Calculated properties

CaLaNi4In2 (No. 25) by DFT (LDA) => near-Fermi-level density of states (DOS, window half-width ≈ 0.4 eV) 0.751 states/eV per atom
VSn2NbS8 (P2/m), Se substituting for S (site 2 of 4), 1 in 16 by MS-B86bl => near-Fermi-level density of states (DOS, window half-width ≈ 0.4 eV) 0.172 states/eV per atom, DOS spin polarization near E_F 73.94 %, net spin magnetic moment per cell 3.998 Bohr magnetons, maximum atom-resolved spin moment 1.674 Bohr magnetons
Y3Rh3In2 (P63/mcm) by DFT-PBEsol => near-Fermi-level density of states (DOS, window half-width ≈ 0.4 eV) 0.657 states/eV per atom
Hf3Si (No. 223), germanium atom occupying a silicon lattice site (GeSi), 25% Ge-doped by DFT-PBEsol => near-Fermi-level density of states (DOS, window half-width ≈ 0.4 eV) 1.042 states/eV per atom
Cu3Au-type Ni3In, bismuth atom occupying an indium lattice site (BiIn), 1 in every 8 substituted by TASK => near-Fermi-level density of states (DOS, window half-width ≈ 0.4 eV) 0.775 states/eV per atom, DOS spin polarization near E_F -54.40 %, net spin magnetic moment per cell 6.048 Bohr magnetons, maximum atom-resolved spin moment 0.329 Bohr magnetons
WP2 (No. 36), cobalt atom occupying a tungsten lattice site (CoW), 1 in every 12 substituted by DFT-HSE06 => near-Fermi-level density of states (DOS, window half-width ≈ 0.4 eV) 0.125 states/eV per atom
SnMoTe4 (No. 187), neutral tin self-interstitial (Sn_i), 24-atom simulation cell by DFT-HSE06 => near-Fermi-level density of states (DOS, window half-width ≈ 0.4 eV) 0.272 states/eV per atom
PrRu2P2 (No. 139) by DFT-PBEsol => near-Fermi-level density of states (DOS, window half-width ≈ 0.4 eV) 1.399 states/eV per atom, DOS spin polarization near E_F 67.37 %, maximum atom-resolved spin moment 1.931 Bohr magnetons